DFT results

## CaZrV₂O₈ [I4̄m2]
r²SCAN results
optical dielectric constant: 4.39
lattice contribution to the static dielectric constant: 11.1
refractive index: 2.10
double refraction: 0.224
reflectance R (hν < Eg): 0.125
αel: 19.1 Å³ per formula unit

## Y2Ag2Se3S [Cm]
HSE results
optical dielectric constant: 7.13
refractive index: 2.67
double refraction: 0.128
reflectance R (hν < Eg): 0.207
αel: 30.7 Å³ per formula unit

## TiAs2O7 [C2/c]
HSE results
optical dielectric constant: 3.69
refractive index: 1.92
double refraction: 0.097
reflectance R (hν < Eg): 0.100
αel: 14.3 Å³ per formula unit

## Nd₂SiO₄Se [Pbcm]
r²SCAN results
optical dielectric constant: 4.86
lattice contribution to the static dielectric constant: 15.9
refractive index: 2.20
double refraction: 0.004
reflectance R (hν < Eg): 0.141
αel: 16.6 Å³ per formula unit

## Bi₂InS₄Cl [C2/m]
HSE results
optical dielectric constant: 8.67
refractive index: 2.95
double refraction: 0.267
reflectance R (hν < Eg): 0.243
αel: 31.9 Å³ per formula unit

## CuSiAsS [R3m]
r²SCAN results
optical dielectric constant: 10.3
lattice contribution to the static dielectric constant: 1.27
refractive index: 3.21
double refraction: 0.051
reflectance R (hν < Eg): 0.276
αel: 13.7 Å³ per formula unit

## LiCuVO4 [Imma]
r²SCAN and HSE06 results
optical dielectric constant: 4.23
lattice contribution to the static dielectric constant: 7.53
refractive index: 2.06
double refraction: 0.214
reflectance R (hν < Eg): 0.120
αel: 8.78 Å³ per formula unit

## Ba₃Bi₂(PO₄)₄ [C2/c]
HSE results
optical dielectric constant: 3.14
refractive index: 1.77
double refraction: 0.096
reflectance R (hν < Eg): 0.077
αel: 36.7 Å³ per formula unit

## HgIn2S4 [Fd-3m]
HSE results
optical dielectric constant: 7.13
refractive index: 2.67
double refraction: 0.000
reflectance R (hν < Eg): 0.207
αel: 26.3 Å³ per formula unit

## KHS₂O₇ [P2₁/c]
r²SCAN results
optical dielectric constant: 2.22
lattice contribution to the static dielectric constant: 2.82
refractive index: 1.49
double refraction: 0.050
reflectance R (hν < Eg): 0.039
αel: 10.4 Å³ per formula unit

## Al₅C₃N [P6₃mc]
HSE results
optical dielectric constant: 6.30
refractive index: 2.51
double refraction: 0.116
reflectance R (hν < Eg): 0.185
αel: 15.5 Å³ per formula unit

## CaLaCr₂O₆ [Pmn2₁]
HSE results
optical dielectric constant: 5.98
refractive index: 2.45
double refraction: 0.277
reflectance R (hν < Eg): 0.176
αel: 16.6 Å³ per formula unit

## Ca7CuPt2O12 [C2]
r²SCAN and HSE06 results
optical dielectric constant: 4.13
lattice contribution to the static dielectric constant: 10.1
refractive index: 2.03
double refraction: 0.134
reflectance R (hν < Eg): 0.116
αel: 33.7 Å³ per formula unit

## K2La2Ti3O10 [I4/mmm]
HSE results
optical dielectric constant: 4.24
refractive index: 2.06
double refraction: 0.112
reflectance R (hν < Eg): 0.120
αel: 27.7 Å³ per formula unit

## ZrVO4 [P21/c]
HSE results
optical dielectric constant: 5.79
refractive index: 2.41
double refraction: 0.074
reflectance R (hν < Eg): 0.171
αel: 9.95 Å³ per formula unit

## Al₄GeO₈ [C2/m]
r²SCAN results
optical dielectric constant: 3.03
lattice contribution to the static dielectric constant: 5.24
refractive index: 1.74
double refraction: 0.060
reflectance R (hν < Eg): 0.073
αel: 12.4 Å³ per formula unit

## Na₃CoO₃ [P1̄]
r²SCAN+U and HSE06 results
optical dielectric constant: 3.00
lattice contribution to the static dielectric constant: 4.15
refractive index: 1.73
double refraction: 0.199
reflectance R (hν < Eg): 0.072
αel: 9.08 Å³ per formula unit

## La₂FeGaO₆ [P2₁/c]
HSE results
optical dielectric constant: 4.74
refractive index: 2.18
double refraction: 0.033
reflectance R (hν < Eg): 0.137
αel: 16.0 Å³ per formula unit

## CaLaMgAl₂Si₃O₁₂(OH) [P2₁/m]
r²SCAN results
optical dielectric constant: 3.08
lattice contribution to the static dielectric constant: 10.1
refractive index: 1.75
double refraction: 0.022
reflectance R (hν < Eg): 0.075
αel: 22.7 Å³ per formula unit

## Y4Ti3SnO14 [R-3m]
HSE results
optical dielectric constant: 4.56
refractive index: 2.14
double refraction: 0.051
reflectance R (hν < Eg): 0.131
αel: 34.1 Å³ per formula unit

## Na₂Zn(SeO₄)₂·2H₂O [P1̄]
HSE results
optical dielectric constant: 2.61
refractive index: 1.62
double refraction: 0.051
reflectance R (hν < Eg): 0.056
αel: 17.0 Å³ per formula unit

## Al₂Te₃ [Cc]
HSE results
optical dielectric constant: 7.15
refractive index: 2.67
double refraction: 0.049
reflectance R (hν < Eg): 0.208
αel: 25.4 Å³ per formula unit

## Mn2HfWO8 [Cmmm]
r²SCAN+U and HSE06 results
optical dielectric constant: 5.12
lattice contribution to the static dielectric constant: 21.6
refractive index: 2.26
double refraction: 0.429
reflectance R (hν < Eg): 0.150
αel: 19.0 Å³ per formula unit

## Er(OH)3 [P63/m]
HSE results
optical dielectric constant: 3.02
refractive index: 1.74
double refraction: 0.048
reflectance R (hν < Eg): 0.073
αel: 5.59 Å³ per formula unit